Simulation summary

compound	system	functional	remark	result
amorphous SiO2 bearing 4.1 fluorine atoms per square nanometer	C atom (in C2H4O; bonded to 3 H and C) of reacted MeCHO (inserted into a surface Si-O bond), coverage 0.69 per nm²	HSE06 ΔSCF on r2SCAN+rVV10 geometries	its lab check passed, but had no case like this; one small patch, and a learned potential made the glass; the surface is metastable, as it has a lower form; other products may be lower	BE(C 1s) relative to E_vac of the surface prior to adsorption (single-line experimental calibration) 290.65 eV
bare (110)-oriented molybdenum surface	C atom (in C12H11Mo; bonded to 2 C and Mo, and to 2 Mo of the surface) of reacted Mo(C6H6)2 (split into C12H11Mo (on Mo) and H (on Mo)), coverage 0.89 per nm²	RPBE ΔSCF on r2SCAN+rVV10 geometries	its lab check passed, but had no case like this; other products may be lower	C 1s core-level binding energy (CLBE, Fermi-level reference, aligned to one measured peak) 284.21 eV
amorphous Al2O3 bearing 7.2 fluorine atoms per square nanometer	C atom (in CH3; bonded to 3 H, and to Al of the surface) of reacted AlMe3 (split into C2H6Al (on F) and CH3 (on Al)), coverage 0.90 per nm²	r2SCAN ΔSCF on r2SCAN+rVV10 geometries	its lab check passed, but had no case like this; one small patch, and a learned potential made the glass; the surface is metastable, as it has a lower form; other products may be lower	BE(C 1s) relative to E_vac of the surface prior to adsorption (single-line experimental calibration) 289.81 eV
Ru(0001), with a full layer of H in fcc hollows	C atom (in C4H9O; bonded to 2 H and 2 C; one of 2 alike) of reacted butanal (turned into C4H9O (with H from the slab, on Ru)), coverage 0.99 per nm²	RPBE ΔSCF on r2SCAN+rVV10 geometries	its lab check passed, but had no case like this; other products may be lower; the hole is probably overscreened in this small cell	C 1s core-level binding energy (CLBE, Fermi-level reference, aligned to one measured peak) 284.71 eV
hydroxylated (-111) surface of monoclinic HfO2 with 2.3 terminal and 2.3 bridging OH groups per nm²	C atom (bonded to O and Mo; one of 5 alike) of intact adsorbed Mo(CO)6, coverage 0.76 per nm²	PBEsol ΔSCF on r2SCAN+rVV10 geometries	its lab check passed, but had no case like this; a bond of the surface opens	BE(C 1s) relative to E_vac of the surface prior to adsorption (single-line experimental calibration) 291.64 eV
bare (111)-oriented rhodium surface	C atom (in C6H5CoO; bonded to H, 2 C and Co; one of 5 alike) of the adsorbed product of the step CoCp(CO)2 → Co(C5H5)(CO)* + CO*, coverage 1.01 per nm²	r2SCAN ΔSCF on r2SCAN+rVV10 geometries	its lab check passed, but had no case like this; the product may have lower forms; a charge-transfer final state, so the main line may lie higher	C 1s core-level binding energy (CLBE, Fermi-level reference, aligned to one measured peak) 284.26 eV